{"formula": "Ni2Cu", "sg": "I4/mmm", "case": "interstitial C", "xc": "r²SCAN", "interstitial carbon binding energy [eV]": -0.73, "volume occupied by a single inserted C atom [Å^3]": 6.9, "net cell magnetic moment change ΔM for one added C atom [Bohr magnetons]": 3}
{"formula": "Mn5Si3-type Zr₅Si₃", "sg": "P6₃/mcm", "case": "interstitial C", "xc": "r²SCAN", "interstitial carbon binding energy [eV]": 1.82, "volume occupied by a single inserted C atom [Å^3]": -0.5, "net cell magnetic moment change ΔM for one added C atom [Bohr magnetons]": 0.00}
{"formula": "Sc₈C₃N", "sg": "R-3m", "case": "native C interstitial", "xc": "r²SCAN", "interstitial carbon binding energy [eV]": 1.29, "volume occupied by a single inserted C atom [Å^3]": 0.6, "net cell magnetic moment change ΔM for one added C atom [Bohr magnetons]": 0.00}
{"formula": "Zr₂GeN", "sg": "P6₃/mmc", "case": "interstitial C", "xc": "r²SCAN", "interstitial carbon binding energy [eV]": -0.91, "volume occupied by a single inserted C atom [Å^3]": 8.6, "net cell magnetic moment change ΔM for one added C atom [Bohr magnetons]": 0.00}